DFT results

Task: estimate the PBEsol result for the (11-20) surface of Mg2SeTe (R-3m) (6.0 Å film).
Answer: work function 4.5 eV

Q: What does PBEsol give for AlFe3Nb2 (P63/mmc)?
A: The bulk elastic modulus is 210 GPa.

Q: What does PBEsol give for As_Pd^{0} (next to 3 As, 8 Pd and 1 Pt) in As2Pd8Pt (P-1) (simulation box of 33 atoms)?
A: The D(E) averaged from about 0.4 eV below to about 0.4 eV above EF is 0.641 states/eV per atom.

Task: estimate the PBEsol+DMFT result for brucite-type CoH2O2.
Answer: calculated energy gap 4.1 eV

Task: estimate the r²SCAN+rVV10 result for In_Zn in BeP4Si2Zn (I-4) (on 1 of 5 sublattice sites) (remark: doubtful: it includes the strain energy of another functional's geometry).
Answer: ΔE_sub 1.5 eV

Task: estimate the PBEsol result for a (100)-oriented surface of Ag2HgSe4Si (I-42m) (14.6 Å slab).
Answer: valence band maximum below the vacuum level 5.8 eV

Task: estimate the vdW-DF2 result for H_O (site 4 of 8) in O2Si (C2/m) (on 1 of 24 sublattice sites).
Answer: total magnetic moment per cell 1 μB and largest local spin magnetic moment μ_spin 0.188 μB

Q: What does r2SCAN give for a (110)-oriented surface of Pt4Rh (I4/m) (13.1 Å slab)?
A: The surface energy per unit area is 2.2 J/m2.

Task: estimate the r2SCAN result for Vac_La^{0} in GaLaNPd (P4/nmm) (simulation box of 32 atoms).
Answer: largest atomic shift in the host crystal 0.334 Å

Task: estimate the r2SCAN result for a film, in (110) orientation, of HfScZn2 (≈9 Å thick, Hf → Ag substitution at the outermost Hf sites).
Answer: D(E) averaged from about 0.2 eV below to about 0.2 eV above EF 0.662 states/eV per atom

Task: estimate the HSE06 result for a (001)-oriented surface of AsK (P212121) (5.8 Å slab).
Answer: CBM depth below vacuum 0.9 eV

Q: What does HSE06 give for a 2D sheet of Ga4In2SeTe5 (remark: doubtful)?
A: The CBM depth below vacuum is 3.4 eV.

Task: estimate the HSE06 result for a (10-10)-oriented surface of FeNb2V3 (P63/mmc) (12.9 Å slab).
Answer: calculated energy gap 0.0 eV

Task: estimate the r2SCAN result for Te_Ga^{0} in AgGaTe2 (R3m) (simulation box of 28 atoms) (remark: doubtful: the average over energy may be far from the value at the Fermi level itself, and can even change the other way).
Answer: D(E) averaged from about 0.4 eV below to about 0.4 eV above EF 0.216 states/eV per atom

Task: estimate the LDA result for Vac_Ge^{0} (site 3 of 3) in Ge3SSe4Sn2 (Cm) (30-atom cell, chemical potentials of the pure elements) (remark: doubtful: it includes the strain energy of another functional's geometry).
Answer: defect formation energy 0.6 eV

Q: What does PBEsol give for Ni3Pt3Ti2 (Pmmm)?
A: The D(E) averaged from about 0.4 eV below to about 0.4 eV above EF is 0.563 states/eV per atom.

Q: What does EAM (force field) give for a (110)-oriented surface of AuTa3 (P4/mmm) (4.8 Å slab)?
A: The surface energy per unit area is 1.5 J/m2.

Task: estimate the PET-OMat-S (machine-learned potential) result for AlCo3Si5 (C2/c).
Answer: cell volume per atom 13 Å3/atom

Task: estimate the r2SCAN result for a (110)-oriented surface of Mo4Ta4W3 (C2/m) (8.9 Å slab).
Answer: work function 4.5 eV

Task: estimate the SOGGA result for a neutral Ge vacancy in Sc4GeC2Bi (P-6m2) (32-atom cell).
Answer: D(E) averaged from about 0.4 eV below to about 0.4 eV above EF 0.377 states/eV per atom

Q: What does r2SCAN give for AgCd2GaO4 (Aem2)?
A: The cell volume per atom is 15 Å3/atom.

Task: estimate the r2SCAN result for IrNb5Rh4 (P4/mmm).
Answer: D(E) averaged from about 0.2 eV below to about 0.2 eV above EF 0.790 states/eV per atom

Task: estimate the SCAN+rVV10 result for Sc_Nb (3-fold site) in hexagonal perovskite Ba5Nb4O15 (on 1 of 4 sublattice sites).
Answer: total magnetic moment per cell 2.003 μB and largest local spin magnetic moment μ_spin 0.559 μB

Q: What does HSE06 give for CoLaN3 (P-1) (remark: doubtful)?
A: The E_form is -0.4 eV/atom.

Q: What does optB88-vdW give for In_Si in Ni3RuSi8 (Fmmm) (on 1 of 16 sublattice sites) (remark: doubtful: it includes the strain energy of another functional's geometry)?
A: The ΔE_sub is 1.2 eV.

Task: estimate the r²SCAN+rVV10 result for Co substituting for Si in orthorhombic MgSiN2 (Pna21) (1 in 8).
Answer: total magnetic moment per cell 5 μB and largest local spin magnetic moment μ_spin 2.923 μB

Task: estimate the PBEsol result for Cr4NiV5 (P4/mmm).
Answer: bulk elastic modulus 235 GPa

Task: estimate the r²SCAN+SOC result for InSb2Zr (Amm2).
Answer: E_form -0.4 eV/atom

Q: What does HISS give for Sn5Ge2Si3 (Imm2)?
A: The D(E) averaged from about 0.4 eV below to about 0.4 eV above EF is 0.034 states/eV per atom.

Q: What does HSE06 give for Au2BiSr2 (Cmmm)?
A: The calculated energy gap is 0.0 eV.

Task: estimate the PBEsol result for La6CN2O3 (C2/m).
Answer: D(E) averaged from about 0.4 eV below to about 0.4 eV above EF 0.253 states/eV per atom, Hill shear modulus 65.87 GPa, Young's modulus (Voigt–Reuss–Hill average) 168.9 GPa and Poisson's ratio (Hill) 0.282

Task: estimate the HSE06 result for CuF3Fr (I4/mcm).
Answer: calculated energy gap 0.0 eV